Computed values

ZnGeSiO5 (C2/c, No. 15)
functional: r2SCAN meta-GGA
energy of formation: -2.19 eV/atom

NaSrNbVO6 (Fdd2)
functional: GGA-PBEsol
energy of formation: -2.68 eV/atom

SmFe10Al2 (Immm, No. 71)
functional: r2SCAN meta-GGA
remark: 4f moments left out
largest atomic moment: 2.86 μB
magnetisation: 1.60 T
size of the spin polarisation at Fermi level: 35 %
lead of parallel spins over the best other order: 171 meV per magnetic atom

ZnVN2 (I-42d, No. 122), j: 0.2, double counting: fixed, bands: pbesol, kelvin: 600
functional: PBEsol+DMFT at 600 K with J = 0.2 eV and a fixed double counting, paramagnetic
paramagnet's gap by DMFT: 0.0 eV
mass enhancement by DMFT: 1.43
electronic heat capacity coefficient γ by DMFT, per formula unit: 15.6 mJ/(mol K²)
paramagnet's largest lasting local moment along one axis by DMFT: 0.37 μB
largest instantaneous local moment along one axis by DMFT: 1.58 μB

Cu3NiO5 (C2/c, No. 15)
functional: HSE06 hybrid DFT
largest atomic moment: 1.70 μB
magnetisation: 0.12 T
lead of parallel spins over the best other order: -2 meV per magnetic atom

Y2CoVN4 (P2_1/c, No. 14)
functional: r2SCAN meta-GGA
volume: 11.6 Å³/atom

CaZn3S4 (Cmc2_1, No. 36), ISPIN = 1
functional: r2SCAN meta-GGA
volume: 20.7 Å³/atom

MnTaNb2S6 (P6322)
functional: r2SCAN+rVV10
calculated band gap: 0.00 eV

Cu5O4F (Cmmm, No. 65)
functional: r2SCAN meta-GGA
density: 5.65 g/cm³
energy above competing phases: 85 meV/atom
cohesive energy: 3.98 eV/atom
states at Fermi level: 0.10 per eV per atom

vanadium dioxide (VO2) (P4/mnc, No. 128)
functional: r2SCAN+U
gain of a spin spiral over the lowest collinear order: 0.0 meV per magnetic atom
twist of the spin spiral: 0 ° per nm
angle from collinear of the spiral's nearest spins that turn: 0.00 °
share of a twist's cost that competing couplings take away: 5 %

ZrMnNi2Ga2 (P-3m1, No. 164)
functional: r2SCAN meta-GGA
energy of formation: -0.45 eV/atom

ScMn2Ir3Si3 (Pnma, No. 62)
functional: r2SCAN meta-GGA
energy of formation: -0.88 eV/atom

MgSO4·5H2O (P-1, No. 2), (01-1) face
functional: r2SCAN+rVV10
surface energy: 0.35 J/m2

HfZrPt2GeSi (P2_1/m, No. 11)
functional: r2SCAN+D4
energy of formation: -1.12 eV/atom

Ni2VGa (Fm-3m, No. 225), (211) face, ISPIN = 1
functional: r2SCAN meta-GGA
surface energy: 2.19 J/m2

MnCoB (Fmmm, No. 69), (010) face
functional: r2SCAN meta-GGA
surface energy: 2.56 J/m2

Y2BiO5 (P-1)
functional: r2SCAN+rVV10
energy of formation: -2.91 eV/atom

hafnium phosphide (HfP) (P6_3/mmc, No. 194)
functional: r2SCAN+rVV10
density: 9.53 g/cm³
cohesive energy: 6.48 eV/atom
states at Fermi level: 0.445 per eV per atom
observed: HfP (hexagonal, P63/mmc): density = 9.78 g/cm³ (theoretical (X-ray) density)

LiMn4O8 (Cm, No. 8)
functional: r2SCAN+U
bulk modulus: 119 GPa

WSe5 (P1, No. 1)
functional: r2SCAN+rVV10
calculated band gap: 1.15 eV

MgZn3O4 (I-42m), (102) surface
functional: r2SCAN meta-GGA
surface energy: 1.25 J/m2

Rb2Se2O7 (P1, No. 1)
functional: r2SCAN meta-GGA
volume: 19.0 Å³/atom

MnCoB2 (Pmc2_1, No. 26), (102) face
functional: r2SCAN meta-GGA
surface energy: 1.97 J/m2

Y2SbO5 (C2, No. 5)
functional: r2SCAN+rVV10
density: 5.80 g/cm³
energy above competing phases: 186 meV/atom
cohesive energy: 6.17 eV/atom